crystal, symmetry, case, method, remark, result
ordered W0.2Mo0.8Rh, P4/mmm, "palladium incorporated on the rhodium sublattice (site 3 of 3), dopant: Pd, 5%", r2SCAN+D3(BJ)+SOC, -, D(E) averaged from about 0.4 eV below to about 0.4 eV above EF 0.606 states/eV per atom
ordered Zr0.5Ti0.5MoC2, C2/m, -, HSE06, doubtful: it includes the strain energy of another functional's geometry, ΔEf -0.50 eV/atom
zirconium monogermanide (ZrGe), Pnma, "aluminum incorporated on the germanium sublattice, on 1 of 16 sublattice sites", r2SCAN, -, lattice constant a 7.115 Å; unit-cell parameter b 3.913 Å; unit-cell parameter c 5.416 Å; average nearest-neighbor distance at the 9-coordinate dopant site 2.796 Å; ΔV/V (per-atom volumes) 0.239 %
ordered Rb1.5K0.5AuSb, Pm, "strontium incorporated on the rubidium sublattice (site 1 of 3), on 1 of 12 sublattice sites", r2SCAN+SOC, doubtful: it includes the strain energy of another functional's geometry, substitution energy E_sub 0.36 eV